DFT results

r2SCAN meta-GGA predicts that a Ga atom (bonded to 4 O; 3.71 Å from the defect) at interstitial H (charge -1; as H on metal; nearest metals Ga at 1.6 Å, Zn at 2.1 Å, Zn at 2.8 Å, Ga at 2.9 Å and Zn at 3.5 Å) in amorphous Ga-Zn oxide (Ga:Zn = 2:1) (remark: not checked against measurements; a learned potential made the glass; usually not the lowest form at this charge; includes a lasting rearrangement of the glass; without the cell's charged background, about 0.2 eV higher per unit of positive charge; with the core hole its sign may differ) has a Ga 1s XPS binding energy shift (initial-state approximation) referenced to the mean of all Ga sites in the defect-free film of -0.47 eV and an initial-state ΔBE(Ga 1s) vs. the same atom without the defect of 0.00 eV.
r2SCAN meta-GGA gives ordered Sn-for-In substitution (1 per 8 In sites) in InP (F-43m, No. 216) (cell formula In7SnP8, SG F-43m, charge 0, shear plane (111), shear direction [11-2], other σ_ij = 0) a ΔV/V_0 at shear strain γ = 21% of -2.8 %, a ΔV/V_0 at shear strain γ = 24.5% of -3.5 %, a ΔV/V_0 at shear strain γ = 28% of -4.3 %, a ΔV/V_0 at shear strain γ = 31.5% of -5.2 %, a ΔV/V_0 at shear strain γ = 35% of -6.1 % and a ΔV/V_0 at shear strain γ = 38.5% of -7.1 %.